NaYI4 (#13) by r2SCAN meta-GGA => G 7 GPa, Young modulus 18 GPa
La3CuO6 (#10) by r²SCAN+U => ρ 6.43 g/cm³, decomposition energy (negative if stable) 8 meV/atom
Mn2TiO4 (P4322), ion: H, by: interstitial, directions: 3 by a learned potential (on structures that it relaxed and DFT didn't) => energy barrier for interstitial hydrogen migration in three dimensions from a machine-learned interatomic potential 0.541 eV
Ba17MnCr12S36 (P1), (2-10) surface by r2SCAN meta-GGA (remark: may be polar) => γ_surf 0.64 J/m2
Hf2TaC3 (P-3m1) by r2SCAN meta-GGA => net magnetization 0.00 μB/atom
Ca2InAsN4 (#31) by a calculation of effective masses (r²SCAN on HSE06's structure, without spin-orbit coupling) => splitting between the top two valence bands at the VBM 0.25 eV
stannite Ag2ZnSnS4 (001) by r2SCAN meta-GGA => γ_surf 0.38 J/m2
Cu2FeSiSe4 (I-42m) by HSE06 hybrid DFT => calculated band gap E_g 2.06 eV
Tm2(SO4)3 (Pbcn) by HSE06 hybrid DFT (remark: 4f levels left out) => calculated band gap E_g 7.83 eV
Ca3Pt2P3 (041) (#63) by r2SCAN meta-GGA => workfunction 2.75 eV
CaSc2O (R-3m) by r2SCAN meta-GGA => ρ 3.01 g/cm³, decomposition energy (negative if stable) 223 meV/atom, atomisation energy per atom 4.64 eV atom⁻¹, density of states at the Fermi level 0.36 per eV per atom
In2Sn5Bi2 (100) (#12) by RPBE => γ_surf 0.13 J/m2
Mn5Al (Cmmm) by r2SCAN meta-GGA => incompressibility 74 GPa
ZrHg2 (I4/mmm), (001) surface by r2SCAN meta-GGA (remark: on (001), nearest to Hg) => energy barrier for dissociating gaseous H2 on the surface (r²SCAN) 1.178 eV
Ru2O5 (301) (#15) by r2SCAN meta-GGA => γ_surf 1.14 J/m2
ZrTiN (#59), Be interstitial by r2SCAN meta-GGA => interstitial beryllium binding energy -1.05 eV, volume change on inserting one Be atom 9.8 Å^3, M_tot(host cell + one Be atom) − M_tot(host cell) 0.00 μ_B